terbium oxychloride in R-3m was studied in r²SCAN+rVV10, where its MFP below which phonons contribute 50% of κ_lat at 300 K (r²SCAN, BTE) equals 48.6 nm, its average lattice thermal conductivity κ_L at 300 K without isotope scattering (Boltzmann transport equation, r2SCAN) equals 13.85 W m-1 K-1, its fractional four-phonon contribution to the inverse lifetime of heat-carrying phonons at 300 K from Boltzmann transport theory at the r2SCAN level equals 4 % and its largest principal value of the lattice thermal conductivity tensor at 300 K from r²SCAN with van der Waals interactions equals 19.7 W m-1 K-1.